Computed values

1. tetragonal PbMgO2 in P4mm, no. 99, pressure: 3 GPa: PBE0@PBE calculated direct band gap 3.584 eV